Computed values

compound, space group, case, method, remark, surface energy [J/m²]
Sb4SeS2 (11-23), #166, -, r²SCAN+D4, -, 0.41
Ag4Sb2O5 (101), #52, -, r²SCAN, -, 0.20
Ag2HgGeTeSe3 (010), #1, -, r²SCAN, perhaps lowered by a distortion, 0.24
Co7InN2 (311), #225, -, r²SCAN, -, 1.79
CsSmW2O8 (11-2), #15, -, r²SCAN, -, 0.64
CaAgBi2 (001), #129, -, r²SCAN+rVV10, -, 0.57
LiTaTeO6 (01-15), #146, -, r²SCAN+rVV10, -, 1.59
Ce5Ge3C, P63/mcm, (11-21) surface, r²SCAN, -, 0.98
Li2CdGeS4, Pmn21, (110) surface, r²SCAN+rVV10, -, 0.45
corundum-type Ti2O3 (11-23), -, -, r²SCAN, -, 1.56
chalcopyrite MgSiP2 (103), #122, -, r²SCAN, -, 1.03
YMgCu10 (011), #47, -, r²SCAN, -, 1.46
BaAl2Si2 (001), #62, -, r²SCAN, -, 0.82
delafossite CuRhO2 (01-12), -, -, r²SCAN, -, 1.16
Be8AlSn7As16 (100), #82, -, r²SCAN, -, 0.85
MgZnS2, P-4m2, (001) surface, r²SCAN, -, 0.73
Ga16RhSn7O32 (010), #8, -, r²SCAN, -, 0.77
Ni8Si2P (11-2), #12, non-spin-polarized, r²SCAN, -, 2.06
TiMoTc (041), #63, -, r²SCAN+rVV10, -, 3.43
Y16WMo15O48 (011), #2, -, r²SCAN+U, may be polar, 1.84
Th2CI3 (60-1), #12, -, r²SCAN+D4, -, 0.19
Cd2SiS4 (123), #82, -, r²SCAN, -, 0.58
GeSi2O6 (11-1), #15, -, r²SCAN, -, 0.68
NiOsSb4 (110), #12, non-spin-polarized, r²SCAN+rVV10, -, 1.04
ZnInGaS4, I-4, (101) surface, r²SCAN+rVV10, may be polar, 0.70
LiHoGe (21-31), #189, -, r²SCAN, -, 1.32
Ni7SnO16 (01-13), #164, non-spin-polarized, r²SCAN+U+rVV10, -, 1.09
Li, Fm-3m, (111) surface, r²SCAN, -, 0.51
BiSb15Br48, Cm, (11-1) surface, r²SCAN+rVV10, -, 0.17
ordered GaTe0.5S2.5 (1-11), #1, -, r²SCAN+rVV10, may be polar, 0.41
La3TeS2 (10-12), #164, -, PBEsol, -, 0.58
YB, R-3m, (01-18) surface, r²SCAN, -, 1.14